First-principles data

Pb4SnSe5 (100) in #139, 6.4 Å film by DFT-PBE → vacuum work function 4.0 eV
ThCr2Si2-type LaNi2As2 (101), 3.8 Å film by DFT-PBEsol → average DOS within approximately ±0.2 eV of the Fermi level 0.696 states/eV per atom
InGa2AlSb4 in #25, neutral antisite aluminum on the indium sublattice, under -2.25% of biaxial strain in the (100) plane ({100} on the underlying tetragonal axes), 32-atom cell, from the pure elements by DFT-PBEsol (remark: doubtful) → E_f -0.2 eV
ZnGeCSe in #24, neutral antisite selenium on the carbon sublattice, 32-atom cell by DFT-PBEsol → mean outward relaxation of the nearest neighbours around the defect 0.411 Å, maximum displacement of a host atom from its unrelaxed position 0.655 Å
SrFe2HfO6 in R3 by DFT-r2SCAN → lattice constant a 5.380 Å, c 14.07 Å
PtSSe, freestanding sheet by DFT-PBEsol (remark: doubtful) → electron affinity (EA) 4.8 eV
Mg2SiGeO6 in #8 by rigid-ion Morse (force field) → maximum phonon frequency at Γ (simulation cell) 944.9 1/cm
CoAl6 in I4/mmm, Mn substituting for Co, 1 in 5 by DFT-PBEsol → average DOS within approximately ±0.4 eV of the Fermi level 0.468 states/eV per atom
Ga5As4Sb in #8, neutral antisite antimony on the arsenic sublattice (site 2 of 4), 30-atom cell, from the pure elements by DFT-PBEsol → E_f 0.4 eV
Ga2AlNP2 (100) in #44, 5.4 Å film by DFT-PBEsol → valence band maximum below the vacuum level 5.0 eV
HfTiSiGeO8 in #119 by PBE+U → hole conductivity effective mass (directional harmonic mean) 2.103 m_0
fluorite-type Al2Cu (110), 10.1 Å film by DFT-PBEsol → vacuum work function 4.5 eV